Calculated properties

| Formula | Space group | Case | Functional | Zero phonon line (electron capture at charge 0) [eV] | Relaxation energy (electron capture at charge 0) [eV] | Mean phonon energy (electron capture at charge 0) [meV] | Lower bound on the Huang Rhys factor (electron capture at charge 0) | Classical barrier to nonradiative capture (electron capture at charge 0) [eV] | Emission peak if radiative (electron capture at charge 0) [eV] |
|---|---|---|---|---|---|---|---|---|---|
| HZO | Cmmm | Rh_Zr | HSE | 3.64 | 0.87 | 80 | 10.9 | 2.20 | 2.77 |